Calculated properties

Experiment gives LaNi3 (R-3m) a formation enthalpy of -84.1 kJ/mol. GGA-PBE gives LaNi₃ intermetallic (R-3m) a formation energy of -0.32 eV/atom.
r2SCAN+U predicts that Cs₂CaCeI₆ (cesium calcium cerium iodide) (Fm-3m) has a formation energy of -1.71 eV/atom.
r²SCAN gives ordered Mg₀.₅Cd₀.₅Te (I-42d) a formation energy of -0.81 eV/atom.
r²SCAN gives Pa3ZrS4 (R-3m) a formation energy of -1.71 eV/atom.
r²SCAN predicts that PaNSe (P4/nmm) has a formation energy of -2.02 eV/atom.
r2SCAN+rVV10 gives Sc₂ZrAs₂Se₂ (P2/c) a formation energy of -1.57 eV/atom.
GGA-PBE gives CsAg intermetallic (Pm-3m) a formation energy of 0.06 eV/atom.
GGA-PBE gives AgAuF₈ (silver gold fluoride) (C2/m) a formation energy of -0.85 eV/atom.
r2SCAN+rVV10 predicts that Cs₃AgGe₄ (cesium silver germanide) (Pmmn) has a formation energy of -0.28 eV/atom.
r²SCAN predicts that Gd₅Pt₂In₄ intermetallic (Pbam) has a formation energy of -0.90 eV/atom.
r2SCAN+U gives VSiF₆ (P-31c) a formation energy of -3.29 eV/atom.
r²SCAN gives Mg5Au5Sn7 (P3m1) a formation energy of -0.39 eV/atom.
r²SCAN predicts that TiCoRuGa intermetallic (F-43m) has a formation energy of -0.60 eV/atom.
r²SCAN gives BaPbSiO3(SeO3) (Cm) a formation energy of -2.16 eV/atom.
When CsBF4 (Pnma) is measured, the formation enthalpy is -1887.8 kJ/mol (298 K). r2SCAN0 gives CsBF₄ (Pnma) a formation energy of -3.35 eV/atom.
r2SCAN+rVV10 gives Ag₃InCl₆ (silver indium chloride) (P-31c) a formation energy of -0.98 eV/atom.
Experiment gives MgF2 (P42/mnm) a formation enthalpy of -1123.4 kJ/mol (298 K). GGA-PBE gives sellaite (MgF₂) a formation energy of -3.52 eV/atom.
r2SCAN+rVV10 gives Eu₂CdBi₂ intermetallic (Cmc2₁) a formation energy of -0.85 eV/atom.
Experiment gives UO2(OH)2 (phase not stated) a formation enthalpy of -2.326 eV/atom (298 K). r2SCAN+rVV10 predicts that UO2(OH)2 (R-3m) has a formation energy of -2.31 eV/atom.
r2SCAN+rVV10 gives K₅TlP₂S (Imm2) a formation energy of -0.63 eV/atom.
r2SCAN+D4 predicts that PaXeF₉ (P1) has a formation energy of -2.50 eV/atom.
r²SCAN predicts that CaNi₄P₃ (calcium nickel phosphide) (P4/mmm) has a formation energy of -0.76 eV/atom.
r2SCAN+D4 predicts that LuAgSe₂ (lutetium silver selenide) (I4₁md) has a formation energy of -1.33 eV/atom.
r2SCAN+U predicts that KMnFeO₄ (potassium manganese iron oxide) (Pc) has a formation energy of -1.87 eV/atom.
r²SCAN predicts that MnFeCoNi₅ intermetallic (Pmmm) has a formation energy of -0.14 eV/atom.
When BeSO4 (α, I-4) is measured, the formation enthalpy is -288.05 kcal/mol (298 K). GGA-PBE predicts that BeSO4 (Pc) has a formation energy of -1.81 eV/atom.
r2SCAN+rVV10 gives OsSb2Te (C2) a formation energy of -0.12 eV/atom.
r2SCAN+rVV10 predicts that CuAlBr₄ (copper aluminum bromide) (P-42c) has a formation energy of -0.96 eV/atom.
r2SCAN+U gives Ba₄CoO₅ (barium cobalt oxide) (Cmcm) a formation energy of -2.49 eV/atom.
GGA-PBE gives Sc₃Ni₃SbAs₂ (P-62m) a formation energy of -0.92 eV/atom.
r2SCANh predicts that Li₂MgS₂ (lithium magnesium sulfide) (P-3m1) has a formation energy of -1.58 eV/atom.
r²SCAN predicts that MgGeAsP (I2₁2₁2₁) has a formation energy of -0.38 eV/atom.